## monoclinic zirconia (P21/c, #14), F-Nb pair (F(i)–Nb(Zr)), charge 0, atom: Nb with 7 O at 1.92 to 2.30 Å, part of the defect
HSE06 ΔSCF on r²SCAN geometries results
remark: such values missed their lab check, which had only other elements
core-level Nb 3d binding-energy shift (relative to Nb on Zr's site at charge +1): -0.30 eV